gas-phase dissociation LaCl2(SMe)⁺ (rearranged) → LaCl(SMe)⁺ + Cl
functional: ωB97M-V//ωB97X-D3(BJ)
remark: not checked against measurements
dissociation energy at 0 K: 2.63 eV

the gas-phase dissociation CF3CHO⁻ → CF3CO⁻ + H, parent molecule: trifluoroacetaldehyde
functional: ωB97M-V//ωB97X-D3(BJ)
remark: not checked against measurements
dissociation energy at 0 K: 2.79 eV

dissociation of NbO(NH2)⁺ into NbO⁺ and NH2 in the gas phase
functional: ωB97M-V//ωB97X-D3(BJ)
remark: not checked against measurements
dissociation energy at 0 K: 3.81 eV

the gas-phase dissociation CH3C≡CH⁺ → CH3CC + H⁺, parent molecule: propyne
functional: ωB97M-V//ωB97X-D3(BJ)
remark: not checked against measurements
dissociation energy at 0 K: 9.23 eV

the gas-phase dissociation TeOF4⁻ → TeOF3⁻ + F
functional: ωB97M-V//ωB97X-D3(BJ)
remark: not checked against measurements
dissociation energy at 0 K: 2.19 eV

gas-phase dissociation TiCl2(OtBu)⁺ → TiCl(OtBu) + Cl⁺
functional: ωB97M-V//ωB97X-D3(BJ)
remark: not checked against measurements
dissociation energy at 0 K: 9.65 eV

the gas-phase dissociation InMe(Me-amd)⁺ → In(Me-amd)⁺ + CH3, Me-amd: N,N'-dimethylacetamidinato
functional: ωB97M-V//ωB97X-D3(BJ)
remark: not checked against measurements
dissociation energy at 0 K: 2.57 eV

unimolecular decomposition of isolated SI⁺ to S and I⁺
functional: ωB97M-V//ωB97X-D3(BJ)
remark: not checked against measurements
dissociation energy at 0 K: 3.42 eV